Calculations on a neutral Pr vacancy in Sr2PrSbO6 [P21/c] (40-atom cell) with GGA-PBEsol yield a mean outward NN displacement Δr around the defect of 0.075 Å and a greatest distance moved by any host atom of 0.469 Å. Calculations on V_Zn⁰ in Pt₄SbSrZn [#2] (42-atom cell) with r2SCAN meta-GGA yield a mean outward NN displacement Δr around the defect of 0.064 Å and a greatest distance moved by any host atom of 0.295 Å. With r2SCAN meta-GGA, we obtain for Mo_As⁰ (site 1 of 2) in As₃Mo₃Rb₂ [#187] (32-atom cell) a mean outward NN displacement Δr around the defect of 0.096 Å and a greatest distance moved by any host atom of 0.168 Å. With r2SCAN meta-GGA, we obtain for Mg_Zn⁰ (next to 2 Se and 2 Te) in MgSe₃TeZn₃ [#38] (32-atom cell) a mean outward NN displacement Δr around the defect of 0.087 Å and a greatest distance moved by any host atom of 0.105 Å. With GGA-PBEsol, we obtain for V_Mo⁰ in Fe₄MoTa [#216] (24-atom cell) a mean outward NN displacement Δr around the defect of -0.030 Å and a greatest distance moved by any host atom of 0.143 Å. Calculations on V_F⁰ (site 1 of 2) in F₆Ge₂Pb [#12] (36-atom cell) with r2SCAN meta-GGA yield a mean outward NN displacement Δr around the defect of 0.308 Å and a greatest distance moved by any host atom of 1.267 Å. Calculations on Si_Sn⁰ (site 5 of 6) in GeSi₅Sn₆ [#6] (24-atom cell) with r2SCAN meta-GGA yield a mean outward NN displacement Δr around the defect of -0.149 Å and a greatest distance moved by any host atom of 0.158 Å. With r2SCAN meta-GGA, we obtain for a neutral Pt-on-Fe antisite in FePt2Ni5 [Cmmm] (32-atom cell) a mean outward NN displacement Δr around the defect of 0.039 Å and a greatest distance moved by any host atom of 0.063 Å.